Computed values

- Ge$_4$SeS$_3$ (P$\bar{1}$), As-for-Se substitution (AsSe), an ordered alloy: r2SCAN+rVV10 net atomic charge of As from Bader analysis, defect charge state 0 -0.50 e, net atomic charge of As from Bader analysis, defect charge state -1 -0.62 e
- Ag-substituted polar orthorhombic Hf$_{0.5}$Zr$_{0.5}$O$_2$ with Ag on 6.25% of cation sites and 4.69% of the O sites vacant to compensate it, stress-free, one quasi-random Hf15Zr15Ag2O61 cell, single domain, axis 1 the long one and 3 along the polarization as counted from fluorite: r2SCAN+rVV10 (remark: not checked against measurements; functionals disagree widely) d33 -0.8 pm/V, d33,f (clamped film, along c) -1.35 pm/V
- low-density a-InGaZnO$_4$ model with ρ = 5.53 g·cm⁻³, nearest metal to an H on metal at an O vacancy holding one H (charge -1; with two electrons trapped on metals): LAK on r2SCAN geometries (remark: such values missed their lab check; a learned potential made the glass; some sites may ionize in a larger cell; some sites aren't minima in HSE06; some sites include a lasting rearrangement of the glass; most sites are probably less stable than at charge +1) magnitude of the ⁷¹Ga quadrupole coupling constant C_Q, averaged over 15 sites where the metal is Ga 20.8 MHz, lowest gallium-71 quadrupolar coupling magnitude C_Q across 15 sites where the atom is gallium 10.9 MHz, maximum magnitude of C_Q(⁷¹Ga) over 15 such Ga sites 33.6 MHz, site-to-site variation (1σ) in the magnitude of the ⁷¹Ga nuclear quadrupole coupling constant C_Q among 15 gallium sites 6.9 MHz
- O vacancy with 2 added H atoms near the amorphous La$_2$O$_3$/amorphous SiO$_2$ interface, 6.0 Å into the amorphous SiO2 from interface 1: r²SCAN (remark: one site in one model; the passivant doesn't stay bonded at the defect; includes a wider rearrangement of the stack; an unsure charge correction; not checked against measurements) −ΔE for the capture of 2 free H atoms, E$_F$ at the VBM of a-La$_2$O$_3$ 6.36 eV